LDA predicts that Re$_2$C (P6$_3$/mmc) has a density of electronic states g(E) within roughly 0.4 eV on either side of the Fermi level of 0.265 states/eV per atom.